ordered GeTe0.5S1.5 (No. 5), uniaxial strain ∥ [010]: +1%, transverse dimensions constant
functional: r2SCAN meta-GGA
remark: doubtful
harmonic average of the effective mass of holes over crystal directions: 1.414 m₀

CoTeCl (No. 12)
functional: r2SCAN+rVV10
remark: doubtful
harmonic average of the effective mass of holes over crystal directions: 2.583 m₀

thortveitite-type magnesium pyroarsenate, uniaxial [010] strain of +2%
functional: r2SCAN meta-GGA
harmonic average of the effective mass of holes over crystal directions: 1.440 m₀
median of the energy distribution of optical transitions: 11.14 eV
elastic strain energy: 1.538 meV atom⁻¹
tension-positive uniaxial stress: 2.259 GPa

CsCl-type thallium(I) bromide
functional: DFT (PBEsol)
harmonic average of the effective mass of holes over crystal directions: 0.312 m₀
lab value: hole mass = 0.7 m_e (cubic, polaron)